Computed values

crystal, system, method, remark, ¹⁷O quadrupole coupling C_Q (eQV_zz/h) [MHz]
amorphous In-Ga-O with In:Ga = 1:5, "O atom (bonded to 3 Ga; to 2 Ga without the defect; 3.37 Å from the defect) at an O vacancy (charge +2; the missing O was bonded to 3 Ga; nearest metals Ga at 1.6 Å, Ga at 2.0 Å, Ga at 2.1 Å, In at 2.9 Å and Ga at 3.6 Å)", HSE06 on r2SCAN geometries, such values missed their lab check; a learned potential made the glass, 5.00
amorphous InGaZnO4 (cooled at 270 K/ps), "O atom (bonded to 1 Ga and 3 Zn; 2.98 Å from the defect) at interstitial H (charge -1; as a hydroxyl; nearest metals Zn at 2.3 Å, Zn at 2.4 Å, In at 3.0 Å, Ga at 3.0 Å and In at 3.0 Å)", HSE06 on r2SCAN geometries, "such values missed their lab check; a learned potential made the glass; metals trap two of the electrons, and in HSE06 such forms are almost never as stable as charge +1", 2.13